Calculated properties

At the DFT (PBEsol) level, wurtzite-structure GaN with 8.33% of its cation sites occupied by Gd ((0001)-oriented film at +1% epitaxial strain, biaxial, one Ga44Gd4N48 special quasirandom structure, uniform switching through the hexagonal layered (h-BN-type) phase) shows a half the switched polarization along c of 122.8 μC/cm².
According to r2SCAN meta-GGA, wurtzite-structure GaN with 33.3% of its cation sites occupied by Y ((0001)-oriented film at +2% epitaxial strain, biaxial, one Ga32Y16N48 special quasirandom structure, uniform switching through the hexagonal layered (h-BN-type) phase) has a half the switched polarization along c of 95.7 μC/cm².
According to DFT-LDA, wurtzite-structure GaN with 8.33% of its cation sites occupied by Y ((0001)-oriented film at +3% epitaxial strain, biaxial, one Ga44Y4N48 special quasirandom structure, uniform switching through the hexagonal layered (h-BN-type) phase) has a half the switched polarization along c of 117.0 μC/cm².
At the DFT (PBEsol) level, wurtzite-type Ga0.75Sc0.25N with charge-balanced vacancy concentrations of 2.08% on the cation sublattice and 2.08% on the N sublattice (0 GPa, one Ga35Sc12N47 quasirandom supercell, spatially uniform +P to −P switching through P6_3/mmc) shows a half the switched polarization along c of 112.7 μC/cm².
At the r2SCAN meta-GGA level, wurtzite GaN with Mg on 6.25% of the cation sites and compensating vacancies on 2.08% of the N sites (stress-free, one quasi-random Ga45Mg3N47 cell, uniform polarization reversal through the layered hexagonal structure) shows a half the switched polarization along c of 129.2 μC/cm².
According to DFT-LDA, wurtzite-structure AlN with 8.33% of its cation sites occupied by B ((0001)-oriented film at +2% epitaxial strain, biaxial, one Al44B4N48 special quasirandom structure, uniform switching through the hexagonal layered (h-BN-type) phase) has a half the switched polarization along c of 129.9 μC/cm².
At the r2SCAN+rVV10 level, wurtzite AlN with Sc on 33.3% of the cation sites ((0001) film at 0% biaxial strain, one quasi-random Al32Sc16N48 cell, uniform polarization reversal through the layered hexagonal structure) shows a half the switched polarization along c of 110.5 μC/cm², an average relative displacement of anions and cations on polarization reversal of 1.051 angstrom and an effective charge of an anion over its travel of -3.02 e.
At the r2SCAN meta-GGA level, wurtzite-structure GaN with 16.7% of its cation sites occupied by Y ((0001)-oriented film at 0% epitaxial strain, biaxial, one Ga40Y8N48 special quasirandom structure, uniform switching through the hexagonal layered (h-BN-type) phase) shows a half the switched polarization along c of 120.1 μC/cm².
According to r2SCAN+rVV10, GaN in the wurtzite structure (0% biaxially strained (0001) film, concerted polarization flip through the flat-layered hexagonal structure) has a half the switched polarization along c of 134.2 μC/cm², an average relative displacement of anions and cations on polarization reversal of 1.276 angstrom and an effective charge of an anion over its travel of -2.97 e.
According to DFT (PBEsol), wurtzite-structure AlN with 16.7% of its cation sites occupied by Sc ((0001)-oriented film at 0% epitaxial strain, biaxial, one Al40Sc8N48 special quasirandom structure, uniform switching through the hexagonal layered (h-BN-type) phase) has a half the switched polarization along c of 122.3 μC/cm².
According to DFT (PBEsol), wurtzite ZnO with Mg on 50% of the cation sites, with the dopants confined to every second basal plane (stress-free, Zn24Mg24O48 cell, uniform polarization reversal through the layered hexagonal structure) has a half the switched polarization along c of 79.3 μC/cm².
According to r2SCAN+rVV10, wurtzite-structure GaN with 8.33% of its cation sites occupied by Sc ((0001)-oriented film at +1% epitaxial strain, biaxial, one Ga44Sc4N48 special quasirandom structure, uniform switching through the hexagonal layered (h-BN-type) phase) has a half the switched polarization along c of 126.3 μC/cm², an average relative displacement of anions and cations on polarization reversal of 1.224 angstrom and an effective charge of an anion over its travel of -3.01 e.
According to r2SCAN meta-GGA, wurtzite-type Ga0.75Sc0.25N with charge-balanced vacancy concentrations of 4.17% on the cation sublattice and 4.17% on the N sublattice (0 GPa, one Ga34Sc12N46 quasirandom supercell, spatially uniform +P to −P switching through P6_3/mmc) (remark: includes an atom's hop to another site) has a half the switched polarization along c of 120.5 μC/cm².
At the DFT-LDA level, wurtzite Al0.67Sc0.33N with Ga on 16.7% of the cation sites ((0001) film at +1% biaxial strain, one quasi-random Al24Sc16Ga8N48 cell, uniform polarization reversal through the layered hexagonal structure) shows a half the switched polarization along c of 104.8 μC/cm².
According to r2SCAN meta-GGA, Hf0.5Zr0.5O2 in space group Pca2₁ (No. 29) ((111) film, +1% biaxial strain, Hf16Zr16O64 SQS cell, homogeneous polarization switching with polar and spacer layers interchanged) (remark: not checked against measurements) has a half the switched polarization along c of 49.4 μC/cm².
At the DFT (PBEsol) level, wurtzite-structure GaN with 2.08% of its cation sites occupied by B (0 GPa, one Ga47BN48 quasirandom supercell, spatially uniform +P to −P switching through P6_3/mmc) shows a half the switched polarization along c of 134.9 μC/cm².
At the r2SCAN meta-GGA level, wurtzite Al0.75Sc0.25N with substitutional Mg (4.17% of cations) and substitutional O (4.17% of anions) (0 GPa, one Al34Sc12Mg2N46O2 quasirandom supercell, spatially uniform +P to −P switching through P6_3/mmc) shows a half the switched polarization along c of 114.4 μC/cm².
According to r2SCAN meta-GGA, wurtzite-structure GaN with 25% of its cation sites occupied by Gd (0 GPa, one Ga36Gd12N48 quasirandom supercell, spatially uniform +P to −P switching through P6_3/mmc) has a half the switched polarization along c of 113.4 μC/cm².
According to DFT (PBEsol), wurtzite-structure AlN with 4.17% of its cation sites occupied by B (0 GPa, one Al46B2N48 quasirandom supercell, spatially uniform +P to −P switching through P6_3/mmc) has a half the switched polarization along c of 136.0 μC/cm².
At the DFT (PBEsol) level, wurtzite-structure Al0.67Sc0.33N with 2.08% of its cation sites occupied by B (0 GPa, one Al31Sc16BN48 quasirandom supercell, spatially uniform +P to −P switching through P6_3/mmc) shows a half the switched polarization along c of 107.5 μC/cm².
According to r2SCAN meta-GGA, wurtzite Al0.75Sc0.25N with Y on 16.7% of the cation sites (stress-free, one quasi-random Al28Sc12Y8N48 cell, uniform polarization reversal through the layered hexagonal structure) has a half the switched polarization along c of 101.1 μC/cm².
At the DFT-LDA level, wurtzite-structure GaN with 8.33% of its cation sites occupied by B ((0001)-oriented film at -2% epitaxial strain, biaxial, one Ga44B4N48 special quasirandom structure, uniform switching through the hexagonal layered (h-BN-type) phase) shows a half the switched polarization along c of 149.4 μC/cm².
At the r2SCAN+rVV10 level, wurtzite-structure Al0.75Sc0.25N with 12.5% of its cation sites occupied by Gd (0 GPa, one Al30Sc12Gd6N48 quasirandom supercell, spatially uniform +P to −P switching through P6_3/mmc) shows a half the switched polarization along c of 104.9 μC/cm², an average relative displacement of anions and cations on polarization reversal of 1.049 angstrom and an effective charge of an anion over its travel of -3.02 e.
At the r2SCAN+rVV10 level, wurtzite-structure Al0.67Sc0.33N with 8.33% of its cation sites occupied by Ga (0 GPa, one Al28Sc16Ga4N48 quasirandom supercell, spatially uniform +P to −P switching through P6_3/mmc) shows a half the switched polarization along c of 111.6 μC/cm², an average relative displacement of anions and cations on polarization reversal of 1.070 angstrom and an effective charge of an anion over its travel of -3.02 e.